amorphous 4:1:1 indium-gallium-zinc oxide, O atom (neighbours In at 2.10 Å (which has 5 O), In at 2.12 Å (5 O), In at 2.20 Å (5 O); 5.63 Å from the defect) at an O vacancy holding one H (charge 0; as H on metal; the missing O was bonded to 2 In, 1 Ga and 1 Zn; nearest metals Zn at 2.0 Å, In at 2.3 Å, In at 2.3 Å, Ga at 2.3 Å and Ga at 3.3 Å) by LAK on r2SCAN geometries (remark: not checked against measurements; a learned potential made the glass; it may ionize in a larger cell; this form is never the stable one in HSE06) -> one-third of the trace of the ¹⁷O hyperfine tensor -62.8 MHz, ¹⁷O hyperfine coupling A$_{xx}$ (smallest-magnitude principal value) -53.8 MHz, intermediate-magnitude principal component of the oxygen-17 hyperfine interaction -54.1 MHz, oxygen-17 principal hyperfine parameter A of largest magnitude -80.4 MHz
pristine TiN(100), MoOF4 adsorbed on a full inhibitor layer of acetylacetone (enol) (bound by Hacac → C5H7O2* + ½ H2; 3.4 per nm²), less one molecule per cell,, cell footprint 1.78 nm², gas pressure set to 10 Pa by transition-state theory on r2SCAN+rVV10 (remark: not checked against measurements; its electronic state is in doubt; with estimated vibrations) -> log10(θ) at adsorption-desorption equilibrium for the intact molecule, 400 °C, reactions ignored 0.0
free pair of neutral scandium and iron atoms, lowest state found, E(AB) − E(A) − E(B) by scalar-relativistic r2SCAN (remark: not checked against measurements) -> energy relative to the separated atoms at R = 1.1 Å 28.68 eV, energy relative to the separated atoms at R = 1.2 Å 14.78 eV, energy relative to the separated atoms at R = 1.3 Å 6.592 eV, energy relative to the separated atoms at R = 1.4 Å 2.088 eV, energy relative to the separated atoms at R = 1.5 Å -0.125 eV, energy relative to the separated atoms at R = 1.6 Å -1.319 eV
Sn in place of one Si atom in the top plane of the Si-terminated IrSi(011) surface, axes b < a < c by RPBE on rescaled rev-vdW-DF2 geometries (remark: the same calculation in rev-vdW-DF2 missed its lab check on pure metals; reference state: a whole plane shifted sideways, so it may depend on the slab's size) -> impurity segregation energy, E(this site) − E(same site type 4.5 Å deep) -1.24 eV
gas-phase ion-pair production with cation rearrangement (e⁻ + CF$_{3}$SH → CF$_{3}$S⁺ + H⁻ + e⁻), parent molecule: trifluoromethanethiol by B2GP-PLYP-D3(BJ)//ωB97X-D3(BJ) (remark: not checked against measurements) -> 0 K thermochemical threshold energy 12.65 eV
free pair of neutral antimony and mercury atoms, lowest state found, E(AB) − E(A) − E(B) by scalar-relativistic CCSD(T) (remark: not checked against measurements) -> energy relative to the separated atoms at R = 2.6 Å 0.441 eV, energy relative to the separated atoms at R = 2.8 Å 0.173 eV, energy relative to the separated atoms at R = 3 Å 0.058 eV
clean Si(001)-(2×1) apart from the reaction site, reaction Cl* + H* → HCl(g) (recombinative desorption) at facing atoms of two dimer rows (Si-Cl and Si-H), surface cell area 2.36 nm² by r2SCAN+rVV10 (remark: this method missed its lab check on barriers; a spin crossing wasn't calculated; a state with two lone dangling bonds may have a lower, spin-polarized form) -> reaction barrier 2.35 eV, reverse barrier from the adsorbed products 0.01 eV, effective energy barrier including the desorption step (largest climb from any state to any later state) 2.75 eV
CH3NHCHCH2 adsorbed on Ru(0001) by optB88-vdW//rev-vdW-DF2 (remark: the same calculation in rev-vdW-DF2 missed its lab check) -> surface binding energy of the adsorbate, E$_{b}$ (negative if bound) -1.97 eV, formation energy (gas-phase references: CH$_{4}$, NH$_{3}$, H$_{2}$) 1.60 eV